DFT results

Crystal & System & Method & Remark & Binding energy per atom relative to isolated adatoms (positive = bound) [eV] & Energy cost of splitting off one atom as an isolated adatom [eV] & Fragmentation energy into adsorbed clusters of 4 and 2 atoms [eV] & Fragmentation energy into adsorbed clusters of 3 and 3 atoms [eV] \\
\hline
a 6-atom In cluster on bare C54-TiSi2(001) & lowest form found, unreacted with the surface & r2SCAN+rVV10 & this method missed its lab check; rests on an intact structure that is metastable against reacting with the surface; the thin slab distorts; the surface is metastable, as it has a lower form & 0.30 & 0.46 & 0.33 & 0.62 \\